a shorted capacitor of wurtzite Al0.67Sc0.33N (0001) between Ti-ended TiN(111) electrodes, 8 cation planes thick, ordered alloy with zigzag chains of the rarer cation, rock-salt TiN strained to fit the film, abrupt single-domain model, with Nb in place of the metal of the electrode's first plane at its top interface by RPBE on r2SCAN+rVV10 geometries (remark: not checked against measurements; the electrode is strained by up to 5.6%; such voltages were far off in lab checks, mostly with the wrong sign) → built-in bias from the top-minus-bottom electron barrier difference at zero electric displacement -0.03 V
short-circuited TiN(111)/Hf0.5Zr0.5O2(001)/TiN(111) capacitor with a polar Pca2_1 film and Ti-terminated electrodes, 8 cation planes thick, ordered alloy, rock-salt TiN strained to fit the film, single domain, polarization counted from cubic fluorite, with Si in place of all the outermost cations at its top interface by PBEsol on r2SCAN+rVV10 geometries (remark: not checked against measurements; an interface reacted; such voltages were far off in lab checks, mostly with the wrong sign) → built-in bias from the top-minus-bottom electron barrier difference at zero electric displacement 0.44 V
a shorted capacitor of polar (Pca21) ZrO2 (001) between Mo(110) electrodes, 8 cation planes thick, bcc Mo strained to fit the film, abrupt single-domain model, polarization counted from cubic fluorite, with 1/2 O added for each outermost cation at its top interface by TASK on r2SCAN+rVV10 geometries (remark: not checked against measurements; such voltages were far off in lab checks, mostly with the wrong sign) → built-in bias from the top-minus-bottom electron barrier difference at zero electric displacement -0.11 V
short-circuited Pt/o-Hf0.5Zr0.5O2/Pt heterostructure (polar Pca2_1 phase, all layers (111)-oriented), 6 cation planes thick, ordered alloy, fcc Pt strained to fit the film, abrupt single-domain model, polarization counted from cubic fluorite, with La in place of all the outermost cations and 1/2 O removed for each outermost cation at its top interface by PBEsol on r2SCAN+rVV10 geometries (remark: not checked against measurements; an electrode reconstructed; such voltages were far off in lab checks, mostly with the wrong sign) → built-in bias from the top-minus-bottom electron barrier difference at zero electric displacement 0.83 V